DFT results

Zn2ScTe3H (#187) | HSE06 | calculated bandgap: 0.00 eV